Q: What does transition-state theory with Eckart tunneling on r²SCAN-D4//ωB97X-D3(BJ) give for the gas-phase ligand exchange Pt(CH3)2(cod) + SiH3N(CH3)2 → Pt(N(CH3)2)(CH3)(cod) + SiH3CH3 (cod: 1,5-cyclooctadiene) (remark: not checked against measurements)?
A: The log10 of the rate constant in cm³ molecule⁻¹ s⁻¹ (100 °C, high-pressure limit) is -39.4, the log10 of the rate constant in cm³ molecule⁻¹ s⁻¹ (200 °C, high-pressure limit) is -34.8, the log10 of the rate constant in cm³ molecule⁻¹ s⁻¹ (300 °C, high-pressure limit) is -31.8 and the log10 of the rate constant in cm³ molecule⁻¹ s⁻¹ (400 °C, high-pressure limit) is -29.7.

Q: What does PBE0-D3(BJ)/SMD//B3LYP-D4 give for the aqueous cleavage of the Si-Ge bond of SiH2-Ge on an edge of a ten-atom cage cut from silicon and capped with H, as on a (100) face, with Si elsewhere (a cluster model of SiGe) by OH⁻ (3 further explicit waters, etchant at 1 mol/L, direct path with no adduct) (remark: this method missed its lab check)?
A: The Gibbs energy of the reactant complex relative to the separated reactants (25 °C) is 32.0 kJ/mol, the Gibbs energy of the first transition state relative to the separated reactants (Si-O forms, Si-Ge breaks and H transfer, 25 °C) is 52.0 kJ/mol, the Gibbs energy of the intermediate relative to the separated reactants (with the bond broken and a new group on the center, 25 °C) is 8.4 kJ/mol, the Gibbs energy of the second transition state relative to the separated reactants (H transfer, 25 °C) is 26.9 kJ/mol and the Gibbs energy of the product complex relative to the separated reactants (25 °C) is -17.1 kJ/mol.

Q: What does HISS + transition-state theory with r²SCAN prefactors give for hydrogen interstitial defect in a-Sn-Zn-O, Sn/Zn = 1/2 (154-atom sample no. 5) (remark: a learned potential made the glass; the activation energy is too high, to judge by measurements on In-Ga-Zn oxides)?
A: The log10 of the defect's diffusivity in cm²/s (at 100 °C, Fermi level at the conduction band minimum, with trapping at charge -1) is -22.7, the log10 of the defect's diffusivity in cm²/s (at 200 °C, Fermi level at the conduction band minimum, with trapping at charge -1) is -18.1, the log10 of the defect's diffusivity in cm²/s (at 300 °C, Fermi level at the conduction band minimum, with trapping at charge -1) is -15.1 and the log10 of the defect's diffusivity in cm²/s (at 400 °C, Fermi level at the conduction band minimum, with trapping at charge -1) is -13.0.

Task: estimate the ωB97M-V/SMD//B3LYP-D4 result for F⁻/NH4⁺ attack on the Si–N bond of Si(OSiH3)2(NH2)–NHSiH3 (SiON cluster model) in water (3 further explicit waters, etchant at 1 mol/L, its parts already together, associative path) (remark: this method missed its lab check).
Answer: electronic energy of the product complex relative to the separated reactants -101.7 kJ/mol